{"formula": "Sr,Ta:HfO2, orthorhombic Pbcn, 6.25% Sr + 12.5% Ta on cation sites", "case": "zero stress, one Hf26Ta4Sr2O64 special quasirandom structure (SQS)", "xc": "r2SCAN+rVV10", "cell volume normalised by the number of cation sites [Å^3]": 36.24}
{"formula": "indium gallium oxide (amorphous, 3 In per 1 Ga)", "case": "In atom (bonded to 6 O at 2.07 to 2.50 Å), defect-free quenched configuration #7", "xc": "LAK on r2SCAN geometries", "remark": "such values missed their lab check, which had only other elements; a learned potential made the glass", "¹¹⁵In quadrupolar coupling constant C_Q [MHz]": 252}
{"formula": "O vacancy with 2 of its neighboring O swapped for 2 N, near the a-SiO2/a-InGaZnO4 interface", "case": "z = 1.3 Å into amorphous InGaZnO4, with z = 0 at interface 1", "xc": "HISS", "remark": "one site in one model; the defect moves or rebonds away from this site; includes a wider rearrangement of the stack; an unsure charge correction; the same calculation in HSE06 missed its lab check", "ε(+6/+5) − E_VBM, a-InGaZnO4 [eV]": 1.17, "ε(+6/+3) − E_VBM, a-InGaZnO4 [eV]": 2.00, "ε(+5/+2) − E_VBM, a-InGaZnO4 [eV]": 2.26}
{"formula": "wurtzite ZnO", "case": "pair made of Zn-site Cu and Zn-site Ga, charge +1, spin 1/2, about C1 symmetry, nucleus: O with 1 Cu at 1.92 Å and 3 Zn at 1.96 to 2.00 Å, 1.92 Å from the atom with the most spin", "xc": "r2SCAN on HSE06 geometries", "oxygen-17 quadrupole coupling constant (QCC) [MHz]": -1.22, "Voronoi atomic spin population ρ [electrons]": 0.069}